Formula  Space group  Case  Functional  Result  experiment
wurtzite CdS  P63mc  -0.5% uniaxial strain along [1-100]  r²SCAN  CBM effective mass 0.16 m0  unstrained CdS (hexagonal, P63mc): electron mass 0.21 m_e
C12H4N2Se2  P-1, triclinic  fixed C12H4N2S2 cell  HSE06+D3  calculated lowest direct band-gap energy E_dir 1.168 eV  -
D019 SnTi3  P63/mmc, hexagonal  (0001)-plane biaxial strain: +2%, cell clamped out of plane  PBEsol  energy relative to the unstrained structure 11.04 meV per atom; mean biaxial stress (tension positive) 5.322 GPa  -
K2Mn2SSeTe  Cm, monoclinic  -  MACE-MPA-0 (machine-learned potential)  lowest optical phonon frequency at Γ (imaginary shown as negative) 39.21 cm⁻¹  -